Simulation summary

Within HSE06 hybrid DFT, the Zr$_3$Ni$_4$Si$_2$ (10$\bar{1}$0) surface in P$\bar{6}$2m, #189 (21.8 Å film) is found to have a work function of 3.8 eV.